DFT results

According to HSE, the (10-14) surface of ScInO3 (R-3) (ending in O over 2 O, from the bulk band edges) has an ionization potential (IP) of 8.19 eV.
At the r²SCAN level, an orthorhombic In2O3(1 0 0) slab (Pbcn) (O termination above In, from the bulk band edges) shows an ionization potential (IP) of 6.34 eV. In the lab, In2O3 (Ia-3) shows an ionisation energy of 8.15 eV.
According to r²SCAN+rVV10, a hexagonal Mo2SeS3(0001) slab (P-6m2) (Se termination above Mo, from the bulk band edges) has an ionization potential (IP) of 5.35 eV.
At the HSE level, a tetragonal In2Se2S(1 0 1) slab (I4_1md) (half a plane of In termination above S, from the bulk band edges) shows an ionization potential (IP) of 6.68 eV.
According to HSE, the (110) surface of chalcopyrite ZnGeAs2 (I-42d) (ending in ZnGeAs2 over ZnGeAs2, from the bulk band edges) has an ionization potential (IP) of 5.22 eV.
At the r²SCAN level, a monoclinic KErW2O8(0 0 1) slab (O termination above O, O and O, from the bulk band edges) (remark: 4f levels left out) shows an ionization potential (IP) of 7.84 eV.
According to r²SCAN, the (103) surface of Bi2O2Se (I4/mmm) (ending in O over Bi, from the bulk band edges) has an ionization potential (IP) of 4.98 eV. When Bi2O2Se (I4/mmm) is measured, the ionisation energy is 5.1 eV (n-type, valence band level).
According to HSE, the (100) surface of SrMgF4 (Cmcm) (ending in SrMgF4 over SrMgF4, from the bulk band edges) has an ionization potential (IP) of 8.62 eV.
At the HSE level, the (211) surface of ThRu4P12 (Im-3) (ending in P over ThRu (out of ThRu2) and P, from the bulk band edges) shows an ionization potential (IP) of 4.22 eV.
At the HSE level, the (100) surface of MgHg2Cd2Se5 (I-4m2) (ending in MgHg2Cd2Se5 over MgHg2Cd2Se5, from the bulk band edges) shows an ionization potential (IP) of 6.03 eV.
According to HSE, an orthorhombic Ba4TeSe2S(0 1 3) slab (Imma) (half a plane of Ba termination above Te2SeS, from the bulk band edges) has an ionization potential (IP) of 4.29 eV.
At the HSE level, an orthorhombic MgGaF5(0 1 0) slab (C222_1) (half a plane of F termination above Ga, from the bulk band edges) shows an ionization potential (IP) of 13.52 eV.